Simulation summary

Task: estimate the RPBE//rev-vdW-DF2 result for the surface reaction CCHCHCHC(ads) + O(ads) → CCHCCHC(ads) + OH(ads) on Ru(0001) (remark: the barrier may be too low, as DFT didn't follow the whole path).
Answer: activation barrier from the separately adsorbed reactants 2.51 eV